| compound | space group | system | experiment | method | result |
|---|---|---|---|---|---|
| delta-tungsten mononitride | - | - | density 15940 kg/m³ (hexagonal) | DFT-PBEsol | crystal density 16.33 g cm⁻³; ΔE vs. competing phases 267 meV atom⁻¹; D(EF) 0.49 per eV per atom |
| TbKO2 | R-3m, #166 | - | density 5.84 g/cm³ (α-NaFeO2 type, X-ray density) | DFT-HSE06 | crystal density 5.86 g cm⁻³; ΔE vs. competing phases -146 meV atom⁻¹ |
| Y2CH | P3m1, #156 | - | - | DFT-r2SCAN | crystal density 4.57 g cm⁻³; ΔE vs. competing phases 30 meV atom⁻¹; D(EF) 0.38 per eV per atom |
| MoTi | Pm-3m, #221 | ISPIN = 1 | - | DFT-r2SCAN | crystal density 7.61 g cm⁻³; cohesive energy (E_coh) 5.15 eV per atom; D(EF) 1.82 per eV per atom |
| Ti3Co4Cu | R-3m | - | - | DFT-r2SCAN | crystal density 7.35 g cm⁻³; ΔE vs. competing phases 29 meV atom⁻¹; cohesive energy (E_coh) 4.88 eV per atom; D(EF) 0.43 per eV per atom |
| IrZnSr2O6 | I4/m, #87 | - | - | DFT-r2SCAN | crystal density 7.11 g cm⁻³; ΔE vs. competing phases -27 meV atom⁻¹; cohesive energy (E_coh) 4.93 eV per atom |
| BaRb4F5 | I4/m, #87 | - | - | DFT-r2SCAN | crystal density 2.98 g cm⁻³; ΔE vs. competing phases 104 meV atom⁻¹; cohesive energy (E_coh) 3.82 eV per atom; D(EF) 0.15 per eV per atom |
| Ga3Pd2La | P6/mmm, #191 | - | - | DFT-r2SCAN | crystal density 8.47 g cm⁻³; ΔE vs. competing phases 20 meV atom⁻¹; cohesive energy (E_coh) 4.24 eV per atom; D(EF) 0.38 per eV per atom |
| Sc5NCl8 | C2/m | - | - | DFT-r2SCAN | crystal density 3.00 g cm⁻³; ΔE vs. competing phases 1 meV atom⁻¹; cohesive energy (E_coh) 4.76 eV per atom; D(EF) 0.28 per eV per atom |
| Ni2Sc3Si3 | Cmcm, #63 | - | - | DFT-r2SCAN | crystal density 4.47 g cm⁻³; ΔE vs. competing phases -3 meV atom⁻¹; cohesive energy (E_coh) 5.33 eV per atom; D(EF) 0.31 per eV per atom |
| CaCu5-type Co5Gd | - | - | density 8.8 g/cm³ (CaCu5 type) | DFT-r2SCAN | crystal density 9.02 g cm⁻³; ΔE vs. competing phases 10 meV atom⁻¹; cohesive energy (E_coh) 4.67 eV per atom; D(EF) 1.20 per eV per atom |
| GaSiTe3 | P-31m, #162 | - | - | r2SCAN+rVV10 | crystal density 5.47 g cm⁻³; ΔE vs. competing phases 51 meV atom⁻¹; cohesive energy (E_coh) 3.26 eV per atom |